DFT results

r²SCAN, against HSE06's band edges run on Ga3AlP4 (space group I-42m), Hg on Ga's site finished: defect acceptor level above the valence band edge = 0.29 eV, deepest defect level measured from the nearest band edge = 0.29 eV
r²SCAN+rVV10, against HSE06's band edges run on N2SeS2O2 (space group C2/c), point defect Ge_N finished: defect acceptor level above the valence band edge = 1.32 eV, deepest defect level measured from the nearest band edge = 0.99 eV